First-principles data

CH$_3$CH$_2$OH on the (110) surface of molybdenum precovered with 3.6 PF$_3$ species per nm², 1.12 nm² surface supercell by rev-vdW-DF2 (remark: this method missed its lab check on clean surfaces) => adsorption energy (negative if bound) -1.27 eV, change in adsorption energy from the clean surface (positive if weaker) -0.35 eV
Mo(CO)6 adsorbed on silicon (100)-(2×1) with one NH2 and one H on every dimer, the NH2 groups lined up on the same side of the row, coverage 0.85 × 10¹⁴ cm⁻², molecular state by ωB97M-V//r²SCAN+rVV10 (remark: not checked against measurements) => adsorption energy (negative if bound) -0.59 eV